Calculated properties

At the LDA level, Ba2CoAuN (P4/mmm) shows a volume of 21.8 Å³/atom.